[r2SCAN] wurtzite GaN [P63mc], Al on Ga's site next to a vacancy of Ga, net spin 1 μB at charge -2 and 0 μB at charge -3: mass-weighted structural difference ΔQ = (Σ mi ΔR_i²)^½ between charge states -2 and -3 = 1.38 amu^½ Å, maximum atomic displacement between charge states -2 and -3 = 0.08 Å
[HSE06] wurtzite AlN [#186], Sb-for-N substitution (SbN), net spin 0 μB at charge +4 and 1 μB at charge +3, in a metastable form at charge +3 (remark: one charge is never the lowest (negative U); the spin is unsure; an unsure charge correction): mass-weighted structural difference ΔQ = (Σ mi ΔR_i²)^½ between charge states +4 and +3 = 5.71 amu^½ Å, maximum atomic displacement between charge states +4 and +3 = 0.44 Å
[DD-r2SCAN] hafnon (HfSiO4), N-for-O substitution (NO), net spin 1 μB at charge 0 and 0 μB at charge -1: mass-weighted structural difference ΔQ = (Σ mi ΔR_i²)^½ between charge states 0 and -1 = 2.71 amu^½ Å, maximum atomic displacement between charge states 0 and -1 = 0.14 Å
[HISS] diamond cubic Si [Fd-3m], Zn on Si's site next to interstitial Na, net spin 1 μB at charge 0 and 0 μB at charge -1: mass-weighted structural difference ΔQ = (Σ mi ΔR_i²)^½ between charge states 0 and -1 = 2.38 amu^½ Å, maximum atomic displacement between charge states 0 and -1 = 0.25 Å
[HSE06] baddeleyite (ZrO2), As-for-O substitution (AsO), on the O site with 3 Zr neighbours at a mean 2.09 Å, net spin 0 μB at charge +3 and 1 μB at charge +2, in a metastable form at charge +3 (remark: it has rearranged away from the named sites; one charge is never the lowest (negative U)): mass-weighted structural difference ΔQ = (Σ mi ΔR_i²)^½ between charge states +3 and +2 = 4.89 amu^½ Å, maximum atomic displacement between charge states +3 and +2 = 0.54 Å
[HSE06] interstitial O near the interface of non-crystalline Al2O3 on β-Ga2O3(-201), 3.1 Å into the amorphous Al2O3 from interface 1, bonded to 2 Al + 1 O at charge +2, bonded to 3 Al at charge -2 (remark: one site in one model; a metastable level; its depth differs with its charge; this method missed its lab check; includes rebonding): mass-weighted atomic displacement on charge capture or emission, ΔQ (0/-1) = 11.7 amu^½ Å
[HISS] 4H-SiC, complex of a Mg-for-Si substitution and a Mg-for-Si substitution (MgSi–MgSi), on the hexagonal site of Si and the quasi-cubic site of Si, net spin 2 μB at charge 0 and 3 μB at charge -1, in a metastable form at charge -1 (remark: the spin is unsure; may be a broken-symmetry spin state): mass-weighted structural difference ΔQ = (Σ mi ΔR_i²)^½ between charge states 0 and -1 = 0.83 amu^½ Å, maximum atomic displacement between charge states 0 and -1 = 0.08 Å
[DD-r2SCAN] bixbyite In2O3, N-for-O substitution (NO), net spin 0 μB at charge +5 and 1 μB at charge +4 (remark: it has rearranged away from the named sites; an unsure charge correction; the same atoms are lower as another defect): mass-weighted structural difference ΔQ = (Σ mi ΔR_i²)^½ between charge states +5 and +4 = 3.64 amu^½ Å, maximum atomic displacement between charge states +5 and +4 = 0.27 Å
[DD-r2SCAN] corundum (Al2O3), complex of a missing O atom and a La-for-Al substitution (VO–LaAl), net spin 0 μB at charge 0 and 1 μB at charge -1: mass-weighted structural difference ΔQ = (Σ mi ΔR_i²)^½ between charge states 0 and -1 = 2.33 amu^½ Å, maximum atomic displacement between charge states 0 and -1 = 0.16 Å
[HSE06] C [#227], Au at a substitutional site (AuC), net spin 2 μB at charge +1 and 3 μB at charge 0 (remark: the spin is unsure): mass-weighted structural difference ΔQ = (Σ mi ΔR_i²)^½ between charge states +1 and 0 = 1.12 amu^½ Å, maximum atomic displacement between charge states +1 and 0 = 0.08 Å
[DD-r2SCAN] alpha-quartz SiO2 [P3221], Ge on Si's site next to interstitial Na, net spin 0 μB at charge +1 and 1 μB at charge 0, in a metastable form at charge +1 (remark: one charge is never the lowest (negative U)): mass-weighted structural difference ΔQ = (Σ mi ΔR_i²)^½ between charge states +1 and 0 = 8.23 amu^½ Å, maximum atomic displacement between charge states +1 and 0 = 0.84 Å
[HSE06] N vacancy in the near-interface region of SiO2 on polar-face Al0.25Ga0.75N, 3.9 Å into the Al0.25Ga0.75N from interface 1, the metal face, (0001), of Al0.25Ga0.75N against SiO2, at a site bonded to 2 Al + 2 Ga (remark: one site in one model; includes a wider rearrangement of the stack; not converged with the cell's size; an unsure charge correction; this method missed its lab check): mass-weighted atomic displacement on charge capture or emission, ΔQ (+3/+1) = 7.6 amu^½ Å
[HSE06] zincblende ZnS, P-for-S substitution (PS), net spin 0 μB at charge +1 and 1 μB at charge 0: mass-weighted structural difference ΔQ = (Σ mi ΔR_i²)^½ between charge states +1 and 0 = 10.20 amu^½ Å, maximum atomic displacement between charge states +1 and 0 = 0.84 Å
[DD-r2SCAN] β-Si3N4 [P63/m], Hf on Si's site next to Mg on Si's site, net spin 0 μB at charge 0 and 1 μB at charge -1: mass-weighted structural difference ΔQ = (Σ mi ΔR_i²)^½ between charge states 0 and -1 = 4.40 amu^½ Å, maximum atomic displacement between charge states 0 and -1 = 0.87 Å
[HISS] rhombohedral lanthanum aluminum oxide, bismuth at the aluminum position, net magnetization 0 μB (q = +2), 1 μB (q = +1) (remark: one charge is never the lowest (negative U)): mass-weighted structural difference ΔQ = (Σ mi ΔR_i²)^½ between charge states +2 and +1 = 1.53 amu^½ Å, maximum atomic displacement between charge states +2 and +1 = 0.10 Å
[DD-r2SCAN] polar orthorhombic HfO2 [#29], Mg-for-Hf substitution (MgHf), net spin 1 μB at charge +1 and 0 μB at charge 0, in a metastable form at charge 0 (remark: the same atoms are lower as another defect): mass-weighted structural difference ΔQ = (Σ mi ΔR_i²)^½ between charge states +1 and 0 = 3.17 amu^½ Å, maximum atomic displacement between charge states +1 and 0 = 0.17 Å
[HSE06] hydrogen interstitial close to the amorphous HfO2/amorphous In2O3 interface, 0.9 Å into the amorphous In2O3 from interface 1, bonded to 1 O at charge +1, bonded to 2 In at charge -1 (remark: one site in one model; one charge is only metastable; its depth differs with its charge; this method missed its lab check; includes rebonding): mass-weighted atomic displacement on charge capture or emission, ΔQ (+1/-1) = 19.5 amu^½ Å
[HSE06] carbon interstitial close to the amorphous Al2O3/amorphous InGaZn4O7 interface, 0.1 Å into the amorphous Al2O3 from interface 2, bonded to 2 O + 1 Zn at charge +3, bonded to 1 Ga + 1 O + 1 Zn at charge 0 (remark: one site in one model; one charge is only metastable; includes a wider rearrangement of the stack; the defect moves or rebonds away from this site; this method missed its lab check; includes rebonding): mass-weighted atomic displacement on charge capture or emission, ΔQ (+2/0) = 25.8 amu^½ Å
[HSE06+D3(BJ)] interstitial H near the interface of amorphous HfO2 on monolayer WS2, 0.4 Å into the monolayer WS2 from interface 2, bonded to 1 O at charge +1, bonded to 1 Hf at charge -1 (remark: one site in one model; one charge is only metastable; this method missed its lab check; includes rebonding): mass-weighted atomic displacement on charge capture or emission, ΔQ (+1/-1) = 10.7 amu^½ Å
[HISS] hafnium zirconium oxide HfZrO4 [#7], Sr-for-Hf substitution (SrHf), net spin 0 μB at charge 0 and 1 μB at charge -1 (remark: one charge is never the lowest (negative U)): mass-weighted structural difference ΔQ = (Σ mi ΔR_i²)^½ between charge states 0 and -1 = 6.95 amu^½ Å, maximum atomic displacement between charge states 0 and -1 = 0.52 Å
[HISS] Si2N2O [Cmc21], vanadium (V, which isn't a vacancy) on Si's site, net spin 0 μB at charge +1 and 1 μB at charge 0: mass-weighted structural difference ΔQ = (Σ mi ΔR_i²)^½ between charge states +1 and 0 = 1.34 amu^½ Å, maximum atomic displacement between charge states +1 and 0 = 0.16 Å
[HISS] cubic Y2O3 [Ia-3], Ca on Y's site, on the Y site with 6 O neighbours at a mean 2.28 Å, net spin 2 μB at charge +1 and 1 μB at charge 0 (remark: the same atoms are lower as another defect): mass-weighted structural difference ΔQ = (Σ mi ΔR_i²)^½ between charge states +1 and 0 = 2.90 amu^½ Å, maximum atomic displacement between charge states +1 and 0 = 0.16 Å
[HSE06] ZrSiO4 [#141], F-for-O substitution (FO), net spin 1 μB at charge 0 and 0 μB at charge -1, in a metastable form at charge 0 (remark: one charge is never the lowest (negative U)): mass-weighted structural difference ΔQ = (Σ mi ΔR_i²)^½ between charge states 0 and -1 = 2.24 amu^½ Å, maximum atomic displacement between charge states 0 and -1 = 0.18 Å
[r2SCAN] zincblende SiGe [#216], complex of a missing Si atom and a P-for-Si substitution (VSi–PSi), an ordered alloy, net spin 0 μB at charge +1 and 1 μB at charge 0 (remark: the same atoms are lower as another defect; the spin is unsure): mass-weighted structural difference ΔQ = (Σ mi ΔR_i²)^½ between charge states +1 and 0 = 2.09 amu^½ Å, maximum atomic displacement between charge states +1 and 0 = 0.12 Å
[DD-r2SCAN] β-Ga2O3, complex of a missing Ga atom and a Ca-for-Ga substitution (VGa–CaGa), on the Ga site with 4 O neighbours at a mean 1.84 Å and the Ga site with 6 O neighbours at a mean 2.00 Å, net spin 0 μB at charge -2 and 1 μB at charge -3, in a metastable form at charge -2 (remark: one charge is never the lowest (negative U); may be a broken-symmetry spin state; the pair isn't bound at some charges; an unsure charge correction): mass-weighted structural difference ΔQ = (Σ mi ΔR_i²)^½ between charge states -2 and -3 = 2.55 amu^½ Å, maximum atomic displacement between charge states -2 and -3 = 0.15 Å
[DD-r2SCAN] anatase TiO2 [#141], Fe-for-Ti substitution (FeTi), net spin 4 μB at charge +2 and 3 μB at charge +1 (remark: the same atoms are lower as another defect; the spin is unsure): mass-weighted structural difference ΔQ = (Σ mi ΔR_i²)^½ between charge states +2 and +1 = 2.20 amu^½ Å, maximum atomic displacement between charge states +2 and +1 = 0.22 Å
[r2SCAN] h-BN [P63/mmc], vacancy of B, net spin 2 μB at charge -1 and 1 μB at charge -2: mass-weighted structural difference ΔQ = (Σ mi ΔR_i²)^½ between charge states -1 and -2 = 5.54 amu^½ Å, maximum atomic displacement between charge states -1 and -2 = 1.01 Å
[r2SCAN] zinc-blende GaAs [F-43m], S on As's site next to a vacancy of As, net spin 0 μB at charge +2 and 1 μB at charge +1 (remark: one charge is never the lowest (negative U); the pair isn't bound at some charges): mass-weighted structural difference ΔQ = (Σ mi ΔR_i²)^½ between charge states +2 and +1 = 8.89 amu^½ Å, maximum atomic displacement between charge states +2 and +1 = 0.80 Å
[HSE06] rutile SnO2 [P42/mnm], Mn on Sn's site, net spin 4 μB at charge +1 and 3 μB at charge 0: mass-weighted structural difference ΔQ = (Σ mi ΔR_i²)^½ between charge states +1 and 0 = 2.72 amu^½ Å, maximum atomic displacement between charge states +1 and 0 = 0.15 Å
[HISS] wurtzite ZnO [#186], complex of a missing O atom and an Ag-for-Zn substitution (VO–AgZn), net spin 1 μB at charge +2 and 0 μB at charge +1: mass-weighted structural difference ΔQ = (Σ mi ΔR_i²)^½ between charge states +2 and +1 = 6.15 amu^½ Å, maximum atomic displacement between charge states +2 and +1 = 0.52 Å
[HISS] cubic GaP, P interstitial (P_i), net spin 0 μB at charge +1 and 1 μB at charge 0, in a metastable form at charge +1: mass-weighted structural difference ΔQ = (Σ mi ΔR_i²)^½ between charge states +1 and 0 = 4.71 amu^½ Å, maximum atomic displacement between charge states +1 and 0 = 0.36 Å
[HSE06] interstitial O defect in the near-interface region of a SiO2/4H-SiC(1-100) stack, 0.1 Å into the amorphous SiO2 from interface 2, bonded to 1 C + 2 Si at charge +2, bonded to 2 Si at charge -2 (remark: one site in one model; its rebonding leaves an atom further out short of a bond; its depth differs with its charge; this method missed its lab check; includes rebonding): mass-weighted atomic displacement on charge capture or emission, ΔQ (0/-2) = 24.4 amu^½ Å